interstitial hydrogen near the interfaces of SiO2 with the two polar faces of 4H-SiC (model 3), 5.0 Å into the amorphous SiO2 from interface 1, the Si face, (0001), of 4H-SiC against SiO2, bonded to 1 O at charge +1, bonded to 1 Si at charge -1; HSE06 (remark: one site in one model); net spin moment, q = 0: 1 μ_B; Q(H) from IAO analysis, charge state 0: 0.01 e; Hirshfeld spin population of the most spin-polarized atom, H, charge state 0: 0.87 μ_B